At the GGA-PBEsol level, neutral lead on the polonium site (Pb_Po) in rock-salt PbPo (supercell size: 32 atoms) shows a calculated highest occupied to lowest unoccupied eigenvalue gap of 0.000 eV.

At the HSE level, a silicon atom occupying an aluminum lattice site (Si_Al) (next to 3 P and 1 Sb) in Al5PAsSb3 [#160] (sublattice concentration 1/20) shows a calculated highest occupied to lowest unoccupied eigenvalue gap of 0.000 eV.

At the PBEsol+D3 level, a bismuth atom occupying a tellurium lattice site (Bi_Te) in Ag2SnSTe2 [#8] (sublattice concentration 1/12) shows a calculated highest occupied to lowest unoccupied eigenvalue gap of 0.000 eV.

According to HISS, As substituting for Te in Rb2KTeH [P4/mmm] (1 in 8) has a calculated highest occupied to lowest unoccupied eigenvalue gap of 1.565 eV, a total magnetization of the cell of 1 μB and a maximum atom-resolved spin moment of 0.787 μB.

At the DD-RSH-CAM level, a neutral native cadmium interstitial (Cd_i) in Mg2CdZn3O6 [#6] (supercell size: 24 atoms) shows a calculated highest occupied to lowest unoccupied eigenvalue gap of 2.063 eV.

At the HSE level, Si substituting for Al (site 2 of 4) in In2Al4P3Sb3 [P3m1] (25% Si) shows a calculated highest occupied to lowest unoccupied eigenvalue gap of 0.000 eV.

At the HSE level, a neutral In vacancy (site 5 of 6) in In2PSb [P3m1] (36-atom cell) (remark: doubtful: the moment doesn't fit the electron count, so bands are partly filled on this k-mesh) shows a calculated highest occupied to lowest unoccupied eigenvalue gap of 0.000 eV, a total magnetization of the cell of 0.500 μB and a maximum atom-resolved spin moment of 0.075 μB.

At the B3LYP level, an arsenic atom occupying a selenium lattice site (As_Se) (next to 1 Cd and 3 Zn) in Cd3Zn2S2Se3 [#8] (sublattice concentration 1/9) shows a calculated highest occupied to lowest unoccupied eigenvalue gap of 0.000 eV.

According to r2SCAN+rVV10, PbSnS2 [#166] has a calculated highest occupied to lowest unoccupied eigenvalue gap of 0.000 eV.

At the rev-vdW-DF2 level, titanium at a substitutional site (Ti_Ge) (site 2 of 2) in 4H-Ge (sublattice concentration 1/32) shows a calculated highest occupied to lowest unoccupied eigenvalue gap of 0.043 eV.

According to HSE06+D3(BJ), a lead atom occupying an indium lattice site (Pb_In) in InGa5S6 [#156] (sublattice concentration 1/4) has a calculated highest occupied to lowest unoccupied eigenvalue gap of 0.000 eV.

At the HSE level, neutral lead on the selenium site (Pb_Se) (site 1 of 2) in Pb5Se3Te2 [#71] (supercell size: 30 atoms) shows a calculated highest occupied to lowest unoccupied eigenvalue gap of 0.000 eV.

At the HSE level, a neutral native selenium interstitial (Se_i) in Sn2SSe2Te [#12] (supercell size: 24 atoms) shows a calculated highest occupied to lowest unoccupied eigenvalue gap of 0.000 eV.

At the GGA-PBEsol level, Pb2Sn3HgS6 [#1] shows a calculated highest occupied to lowest unoccupied eigenvalue gap of 0.172 eV.

According to WC, a neutral missing nitrogen atom (v_N) (site 2 of 3) in Ga2NP [#8] (supercell size: 24 atoms) has a calculated highest occupied to lowest unoccupied eigenvalue gap of 0.000 eV.

At the LDA level, a germanium atom occupying a tin lattice site (Ge_Sn) in HgSnSe [#156] (sublattice concentration 1/9) shows a calculated highest occupied to lowest unoccupied eigenvalue gap of 0.000 eV.